Formula	Case	Theory	Remark	Result
amorphous InGaZnO4 of low density (5.53 g/cm³)	O atom (neighbours Ga at 1.81 Å (which has 4 O), Ga at 1.90 Å (4 O), In at 2.14 Å (6 O)), defect-free, quenched sample 1, 1 eV broadening, energy scale calibrated to ZnO's measured peak	r2SCAN with a full core hole	such values missed their lab check; a learned potential made the glass	onset of the O K-edge absorption (where the cross-section reaches 0.25 Mb) 532.30 eV; centroid of the O K-edge absorption (over 528 to 548 eV) 538.73 eV; peak energy of the O K-edge absorption (1st of 4 peaks) 534.3 eV; peak energy of the O K-edge absorption (2nd of 4 peaks) 538.1 eV; peak energy of the O K-edge absorption (3rd of 4 peaks) 540.7 eV; peak energy of the O K-edge absorption (4th of 4 peaks) 546.6 eV
SiH4/α-cristobalite SiO2(101) with 4.9 Cl nm⁻²	undissociated, 0.61 molecules/nm²	r2SCAN+rVV10	not checked against measurements	adsorption energy (negative if bound) -0.22 eV
a free-standing (011) film of 8 cation layers cut from polar orthorhombic (Pca21) HfO2	polar axis c, with 1 H2O taken up on each face per 37 Å² cell	r2SCAN on r2SCAN+rVV10 geometries	the same calculation in r2SCAN+rVV10 missed its lab check; includes the effect of the field from its faces' net charge; rough, as the bare film leaves this phase	energy change from the bare film (per H2O taken up, negative if favorable) -1.102 eV
tantalum impurity at the (11-22)[1-100] symmetric tilt boundary in hexagonal close-packed ruthenium	one solute per 0.95 nm² of GB, occupying the Ru site that is most compressed	DFT (r2SCAN)	this method missed its lab check	segregation energy from a substitutional site in bulk Ru (negative if bound) -0.03 eV
adsorbate-free Si(100) with tilted dimers in a p(2×2) arrangement	band of the symmetric C-H stretch of CH3 bonded to N (the lower in wavenumber of 2 such; 3 modes per cell) at the reacting site after the step Hf(NEtMe)4 → Hf(NEtMe)3* + NEtMe*, cell area 1.2 nm²	DFT (PBEsol)	the product may have lower forms	harmonic wavenumber (intensity-weighted mean) 2864 cm-1